{"formula": "Al3Ni2", "sg": "P-3m1", "case": "C at a vacancy of Ni near Ni on Al's site, replacing one 2d Al atom", "xc": "r2SCAN", "remark": "not checked against measurements", "formation energy relative to that of off-center C on Al's site, at the 2d Al site [eV]": -0.14}